Calculated properties

rhombohedral Bi<sub>2</sub>SSe<sub>2</sub> (No. 160) was studied in r2SCAN+rVV10, where its directionally averaged hole effective mass (harmonic mean) equals 0.499 m_0.
Hf3Se (Cmcm) was studied in r2SCAN+SOC, where its D(E) averaged from about 0.4 eV below to about 0.4 eV above E<sub>F</sub> equals 0.610 states/eV per atom.